the HO2⁻-mediated cleavage of the Si-N bond of the silicon nitride cluster model Si(NHSiH3)2(OH)-NHSiH3 in water, the O-O bond of HO2⁻ staying intact (associative pathway, 3 additional explicit waters, etchant concentration 1 mol/L) was studied in r2SCAN-D4/SMD//B3LYP-D4 (remark: this method missed its lab check; the change with temperature is unreliable; ωB97M-V's Si-N barriers are far below those from measured etch rates), where its log10 of the Eyring rate per bond in s⁻¹ (80 °C, 1 mol/L of etchant) equals 5.7.
the Ge(GeH3)(OH)F-GeH3 + F⁻ reaction in water (Ge-Ge cleavage, Ge cluster model) (associative pathway, 3 additional explicit waters, etchant concentration 1 mol/L) was studied in r2SCAN-D4/SMD//B3LYP-D4 (remark: this method missed its lab check; the change with temperature is unreliable; ωB97M-V's barriers for Ge and SiGe are far above those from measured etch rates), where its log10 of the Eyring rate per bond in s⁻¹ (80 °C, 1 mol/L of etchant) equals -6.8.
Within r2SCAN-D4/SMD//B3LYP-D4, the rupture of the Ge–O linkage of GeF3–OSi(OH)3 (a molecular model of germanium silicate) on reaction with H3PO4 in water (associative pathway, 3 additional explicit waters, etchant concentration 1 mol/L) (remark: this method missed its lab check; the change with temperature is unreliable) is found to have a log10 of the Eyring rate per bond in s⁻¹ (80 °C, 1 mol/L of etchant) of 4.7 and a log10 of the Eyring rate per bond in s⁻¹ (160 °C, 1 mol/L of etchant) of 6.1.
Within r2SCAN-D4/SMD//B3LYP-D4, W–O bond cleavage in WO2(OH)-OWO2OH (a cluster model of WO3) by HF2⁻ in aqueous solution (1 M etchant, 4 more waters treated explicitly, bond from the metal to the incoming group forms first) (remark: this method missed its lab check; the change with temperature is unreliable; the metal has fewer neighbors than in many solids, so may react far more easily than its film; the metal may hold too few waters; ωB97M-V's barriers on metals are below measured ones; forms with a further bridge, which can be much lower, were left out) is found to have a log10 of the Eyring rate per bond in s⁻¹ (80 °C, 1 mol/L of etchant) of 5.8.
the aqueous cleavage of the Zn-O bond of Zn(OH)(H2O)2-OZn(OH)(H2O)2 (a cluster model of an oxide of In, Ga, Zn or Sn, such as IGZO or ITO) by Cl⁻ (1 M etchant, 3 more waters treated explicitly, bond from the metal to the incoming group forms first) was studied in ωB97M-V/C-PCM//B3LYP-D4 (remark: this method missed its lab check; the change with temperature is unreliable; the metal has fewer neighbors than in many solids, so may react far more easily than its film; the metal may hold too few waters; ωB97M-V's barriers on metals are below measured ones; forms with a further bridge, which can be much lower, were left out), where its log10 of the Eyring rate per bond in s⁻¹ (80 °C, 1 mol/L of etchant) equals 6.8.
the aqueous cleavage of the Sn-O bond of Sn(OH)-OSnOH (a cluster model of SnO) by HCl (3 further explicit waters, etchant at 1 mol/L, its parts already together, a path on which the metal first binds the new group) was studied in PBE0-D3(BJ)/SMD//B3LYP-D4 (remark: this method missed its lab check; the change with temperature is unreliable; rough, as its top isn't a saddle; the metal has fewer neighbors than in many solids, so may react far more easily than its film; the metal may hold too few waters; ωB97M-V's barriers on metals are below measured ones; forms with a further bridge, which can be much lower, were left out), where its log10 of the Eyring rate per bond in s⁻¹ (80 °C, 1 mol/L of preassociated etchant) equals 9.5.
Within LC-ωPBE-D3(BJ)/SMD//B3LYP-D4, the combined attack of HF and H3O⁺ on a Ga(OH)2(H2O)-NHGa(OH)2(H2O) cluster representing GaN with Ga–N bond rupture in aqueous medium (explicit solvation by 3 extra waters, 1 molar etchant in preassociated form, bond from metal to entering group formed first) (remark: this method missed its lab check; the change with temperature is unreliable; rough, as its top isn't a saddle; the metal has fewer neighbors than in many solids, so may react far more easily than its film; the metal may hold too few waters; ωB97M-V's barriers on metals are below measured ones; forms with a further bridge, which can be much lower, were left out) is found to have a log10 of the Eyring rate per bond in s⁻¹ (80 °C, 1 mol/L of preassociated etchant) of 3.0.
Si–N bond cleavage in Si(CH2SiH3)(OH)2-NHSiH3 (a cluster model of SiCN) by H2F3⁻ in aqueous solution (associative pathway, 3 additional explicit waters, etchant concentration 1 mol/L) was studied in PBE0-D3(BJ)/SMD//B3LYP-D4 (remark: this method missed its lab check; the change with temperature is unreliable; ωB97M-V's Si-N barriers are far below those from measured etch rates), where its log10 of the Eyring rate per bond in s⁻¹ (80 °C, 1 mol/L of etchant) equals 2.3.
hydrolysis of the B-O bond in B(OH)2-OSi(OH)3 (a borosilicate glass cluster model) by water in aqueous solution (4 additional explicit water molecules, pure water, associative mechanism) was studied in ωB97M-V/C-PCM//B3LYP-D4 (remark: this method missed its lab check; the change with temperature is unreliable), where its log10 of the Eyring rate per bond in s⁻¹ (80 °C, in pure water) equals 1.8 and its log10 of the Eyring rate per bond in s⁻¹ (160 °C, in pure water) equals 1.8.
H3PO4-mediated Si–O bond scission in the SiGe model cluster SiH2(GeH3)-OH in water (direct mechanism with no adduct intermediate, 3 additional explicit waters, etchant concentration 1 mol/L) was studied in ωB97M-V/C-PCM//B3LYP-D4 (remark: this method missed its lab check; the change with temperature is unreliable), where its log10 of the Eyring rate per bond in s⁻¹ (80 °C, 1 mol/L of etchant) equals -0.6 and its log10 of the Eyring rate per bond in s⁻¹ (160 °C, 1 mol/L of etchant) equals 0.1.
the aqueous oxidation of the Si-H bond of SiH(SiH3)F-H (a cluster model of silicon) by peracetic acid (3 further explicit waters, etchant at 1 mol/L, multistep oxidation) was studied in r2SCAN-D4/SMD//B3LYP-D4 (remark: this method missed its lab check; the change with temperature is unreliable), where its log10 of the Eyring rate per bond in s⁻¹ (80 °C, 1 mol/L of etchant) equals 5.8.
the oxidation of the Ge–Si bond in GeH(OH)2-SiH3 (a cluster model of SiGe) by aqueous H2O2 in the presence of HF (stepwise oxidation mechanism, with 3 additional explicit waters, etchant as a preformed complex at 1 M) was studied in PBE0-D3(BJ)/SMD//B3LYP-D4 (remark: this method missed its lab check; the change with temperature is unreliable; B3LYP-D4 and ωB97M-V disagree, so the saddle may be misplaced; ωB97M-V's barriers for Ge and SiGe are far above those from measured etch rates), where its log10 of the Eyring rate per bond in s⁻¹ (80 °C, 1 mol/L of preassociated etchant) equals 1.4.
the cleavage of the Si-N bond in SiH(OH)2-NHSiH3 (Si3N4 cluster model) by aqueous F⁻ in the presence of NH4⁺ (3 additional explicit water molecules, 1 M preassociated etchant, associative pathway) was studied in DLPNO-CCSD(T)/CBS//B3LYP-D4 plus ωB97M-V/SMD solvation (remark: this method missed its lab check; the change with temperature is unreliable; ωB97M-V's Si-N barriers are far below those from measured etch rates), where its log10 of the Eyring rate per bond in s⁻¹ (80 °C, 1 mol/L of preassociated etchant) equals 1.8.
the aqueous cleavage of the Zr-N bond of ZrF3-NH2 (a cluster model of the oxidised surface of a nitride of Zr) by HF (3 further explicit waters, etchant at 1 mol/L, a path on which the metal first binds the new group) was studied in ωB97M-V/C-PCM//B3LYP-D4 (remark: this method missed its lab check; the change with temperature is unreliable; the metal has fewer neighbors than in many solids, so may react far more easily than its film; the metal may hold too few waters; ωB97M-V's barriers on metals are below measured ones), where its log10 of the Eyring rate per bond in s⁻¹ (80 °C, 1 mol/L of etchant) equals 5.8.
Within ωB97M-V/SMD//B3LYP-D4, Ti–O bond cleavage in the titanium silicate cluster model Ti(OH)3–OSi(OH)3 by aqueous H2O2 with the reagent's O–O bond left intact (1 M etchant, 3 more waters treated explicitly, bond from the metal to the incoming group forms first) (remark: this method missed its lab check; the metal has fewer neighbors than in many solids, so may react far more easily than its film; the metal may hold too few waters; ωB97M-V's barriers on metals are below measured ones; forms with a further bridge, which can be much lower, were left out) is found to have a log10 of the Eyring rate per bond in s⁻¹ (25 °C, 1 mol/L of etchant) of 5.5.
F⁻-assisted H2O2 oxidation of the Ge–H bond in GeH3-H in water (extra explicit H2O: 3, etchant: 1 M and preassociated, oxidation: single-step) was studied in DLPNO-CCSD(T)/CBS//B3LYP-D4 plus ωB97M-V/SMD solvation (remark: this method missed its lab check; the change with temperature is unreliable; another saddle is lower in this method; ωB97M-V's barriers for Ge and SiGe are far above those from measured etch rates), where its log10 of the Eyring rate per bond in s⁻¹ (80 °C, 1 mol/L of preassociated etchant) equals -12.6.
Within r2SCAN-D4/SMD//B3LYP-D4, Cd–S bond cleavage in Cd(OH)(H2O)2-SH (a cluster model of CdS) by OH⁻ in aqueous solution (with 3 extra water molecules treated explicitly, 1 mol L⁻¹ etchant, via hydrolysis) (remark: this method missed its lab check; the change with temperature is unreliable; the metal has fewer neighbors than in many solids, so may react far more easily than its film; the metal may hold too few waters; ωB97M-V's barriers on metals are below measured ones) is found to have a log10 of the Eyring rate per bond in s⁻¹ (80 °C, 1 mol/L of etchant) of 3.8.
Within DLPNO-CCSD(T)/CBS//B3LYP-D4 plus ωB97M-V/SMD solvation, the aqueous-phase H3O⁺-promoted hydrolysis of the Si–O linkage in Si(OH)3-OH (associative pathway, 2 additional explicit waters, etchant concentration 1 mol/L) (remark: this method missed its lab check; the change with temperature is unreliable; probably too high, as the hydronium must stay beside the bond) is found to have a log10 of the Eyring rate per bond in s⁻¹ (80 °C, 1 mol/L of etchant) of 2.5 and a log10 of the Eyring rate per bond in s⁻¹ (160 °C, 1 mol/L of etchant) of 3.0.
Within ωB97M-V/C-PCM//B3LYP-D4, the aqueous oxidation of the Si-Si bond of SiH3-SiH3 (a cluster model of silicon) by H2O2 with HCl (stepwise oxidation mechanism, with 3 additional explicit waters, etchant as a preformed complex at 1 M) (remark: this method missed its lab check; the change with temperature is unreliable; the vibrations don't confirm a saddle) is found to have a log10 of the Eyring rate per bond in s⁻¹ (80 °C, 1 mol/L of preassociated etchant) of -9.9.
the aqueous cleavage of the Si-N bond of Si(NH2)3-NHSiH3 (a cluster model of silicon nitride) by water (helped by H3PO4) (3 further explicit waters, etchant at 1 mol/L, associative path) was studied in ωB97M-V/C-PCM//B3LYP-D4 (remark: this method missed its lab check; the change with temperature is unreliable; probably overstates the barrier, as another protonated group would leave first; a lower path may exist; ωB97M-V's Si-N barriers are far below those from measured etch rates), where its log10 of the Eyring rate per bond in s⁻¹ (80 °C, 1 mol/L of etchant) equals 7.1 and its log10 of the Eyring rate per bond in s⁻¹ (160 °C, 1 mol/L of etchant) equals 7.5.
Within DLPNO-CCSD(T)/CBS//B3LYP-D4 plus ωB97M-V/SMD solvation, the splitting of the Si–Cl bond in Si(SiH3)3–Cl (a cluster mimicking Si after halogen-based etching) on reaction with HF under aqueous conditions (associative pathway, 2 additional explicit waters, etchant concentration 1 mol/L) (remark: this method missed its lab check; the change with temperature is unreliable) is found to have a log10 of the Eyring rate per bond in s⁻¹ (80 °C, 1 mol/L of etchant) of 0.1.
Within PBE0-D3(BJ)/SMD//B3LYP-D4, the aqueous cleavage of the Si-H bond of Si(OSiH3)(SiH3)2-H (a cluster model of silicon's native oxide) by HF2⁻ (3 further explicit waters, etchant at 1 mol/L, associative path) (remark: this method missed its lab check; the change with temperature is unreliable) is found to have a log10 of the Eyring rate per bond in s⁻¹ (80 °C, 1 mol/L of etchant) of 1.3.
the wet-etch reaction in which aqueous F⁻ breaks the Si-Si bond of silicon modeled as a Si(SiH3)(OH)2-SiH3 cluster (etchant 1 mol dm⁻³, 1 additional explicit solvent water, associative mechanism) was studied in PBE0-D3(BJ)/SMD//B3LYP-D4 (remark: this method missed its lab check; the change with temperature is unreliable; with so few waters the barrier may be far off), where its log10 of the Eyring rate per bond in s⁻¹ (80 °C, 1 mol/L of etchant) equals 8.6.
Within r2SCAN-D4/SMD//B3LYP-D4, the aqueous reaction in which the HO2⁻ anion oxidizes the silicon–germanium bond of the SiGe model cluster SiH2(GeH3)-GeH3 (4 extra explicit H2O, [etchant] = 1 M, multistep oxidation pathway) (remark: this method missed its lab check; the change with temperature is unreliable; ωB97M-V's barriers for Ge and SiGe are far above those from measured etch rates) is found to have a log10 of the Eyring rate per bond in s⁻¹ (80 °C, 1 mol/L of etchant) of 5.9.